At the MACE-MPA-0 (machine-learned potential) level, CaLaAg$_2$Pb$_2$ (P-3m1) shows an incompressibility of 39 GPa.
At the hybrid DFT (HSE06) level, Sc$_5$AgS$_8$ (F-43m) ((111)-plane biaxial strain: +1%) shows a calculated E$_g$ of 2.43 eV.
According to DFT (r2SCAN), BaPdSn$_2$ (Pnma) has a calculated E$_g$ of 0.00 eV.
At the mBJ level, ordered Cs$_{0.5}$Rb$_{0.5}$HCl$_2$ (I422) (P = 0.5 GPa) (remark: doubtful) shows a harmonic mean of the directional hole effective masses of 2.259 m₀.
At the DFT (r2SCAN) level, Hf$_5$Zn$_4$Al (P4/mmm) (remark: doubtful) shows a density of states within about 0.2 eV of the Fermi energy of 0.363 states/eV per atom.
At the DFT (PBEsol) level, ReRu$_2$Sb (I4/mmm) (remark: doubtful: a label or description may not fit the structure that was computed) shows a length of lattice vector a of 4.727 Å and a lattice constant c of 5.474 Å.
According to PBEsol+SOC, plutonium monosilicide (Fm-3m) (remark: not the ground state) has a density of states within about 0.2 eV of the Fermi energy of 3.311 states/eV per atom, a maximum site-projected spin moment of 4.192 μB, a largest orbital moment magnitude on any atom of 3.122 μB and an energy relative to the Pnma phase of 380.6 meV per atom.
According to hybrid DFT (HSE06), ordered In$_{0.5}$Sc$_{0.5}$BN$_2$ (I-42m) (fixed InGaB$_2$N$_4$ cell) has a calculated E$_g$ of 3.24 eV.